Task: estimate the SevenNet-0 (machine-learned potential) result for Sc2AsPO6 in R3m, rhombohedral.
Answer: B0 67 GPa

Q: What does MACE-MPA-0+D3(BJ) (machine-learned potential) give for the potassium bismuth selenide KBiSe2 in R3m, rhombohedral?
A: The B0 is 38 GPa.

Task: estimate the PET-OMat-S (machine-learned potential) result for MgCd3Rh4Ge2 in Cm.
Answer: B0 100 GPa

Task: estimate the GGA-PBEsol result for the magnesium cadmium tin oxide MgCdSn2O6 in R3, rhombohedral.
Answer: B0 167 GPa

Q: What does GGA-PBEsol give for TiW4 in I4/m?
A: The B0 is 273 GPa.

Q: What does PET-MAD-S 1.6 (machine-learned potential) give for InGaBi2 intermetallic in Pmm2, orthorhombic?
A: The B0 is 45 GPa.

Task: estimate the GGA-PBEsol result for VNb2CN2 in I4/mmm, tetragonal.
Answer: B0 270 GPa

Q: What does GGA-PBEsol give for V2W2CN in I-4m2, tetragonal?
A: The B0 is 289 GPa.